{"formula": "monoclinic ZnVF₅ (zinc vanadium fluoride)", "sg": "C2/c", "xc": "r2SCAN+U", "remark": "elastically unstable", "elastic modulus c44 [GPa]": 5.1, "elastic modulus c55 [GPa]": 61.7, "elastic modulus c66 [GPa]": 13.1, "elastic modulus c15 [GPa]": 55.5, "elastic modulus c25 [GPa]": -21.1, "elastic modulus c35 [GPa]": -11.7}
{"formula": "triclinic C₁₄H₁₄CuN₄O₈", "sg": "P1̄", "xc": "r2SCAN+rVV10", "elastic modulus c45 [GPa]": 2.3, "elastic modulus c46 [GPa]": -0.4, "elastic modulus c56 [GPa]": -1.2}
{"formula": "monoclinic Ti₇P₄ (titanium phosphide)", "sg": "C2/m", "xc": "r²SCAN", "elastic modulus c46 [GPa]": 8.4}
{"formula": "Fe6CoGe", "sg": "R-3m", "xc": "r²SCAN", "elastic modulus c11 [GPa]": 302, "elastic modulus c12 [GPa]": 119, "elastic modulus c13 [GPa]": 84.5, "elastic modulus c33 [GPa]": 345, "elastic modulus c44 [GPa]": 60.3, "elastic modulus c14 [GPa]": -44.7}
{"formula": "monoclinic Ba₂Al₂Bi₃ intermetallic", "sg": "C2/m", "xc": "r2SCAN+rVV10", "elastic modulus c11 [GPa]": 55.0, "elastic modulus c12 [GPa]": 13.5, "elastic modulus c13 [GPa]": 15.2, "elastic modulus c22 [GPa]": 48.1, "elastic modulus c23 [GPa]": 34.5, "elastic modulus c33 [GPa]": 51.0}
{"formula": "MgZrPtZn", "sg": "F-43m", "xc": "r²SCAN", "elastic modulus c11 [GPa]": 162, "elastic modulus c12 [GPa]": 111, "elastic modulus c44 [GPa]": 67.5}
{"formula": "monoclinic Ag₃PtF₇ (silver platinum fluoride)", "sg": "Cm", "xc": "r²SCAN", "elastic modulus c44 [GPa]": 11.9, "elastic modulus c55 [GPa]": 17.3, "elastic modulus c66 [GPa]": 13.0, "elastic modulus c15 [GPa]": 10.2, "elastic modulus c25 [GPa]": -5.3, "elastic modulus c35 [GPa]": -1.2}
{"formula": "monoclinic ordered SrIn₁.₅Al₀.₅", "sg": "Cm", "xc": "r²SCAN", "elastic modulus c44 [GPa]": 28.6, "elastic modulus c55 [GPa]": 22.2, "elastic modulus c66 [GPa]": 31.8, "elastic modulus c15 [GPa]": -2.1, "elastic modulus c25 [GPa]": 7.8, "elastic modulus c35 [GPa]": -0.6}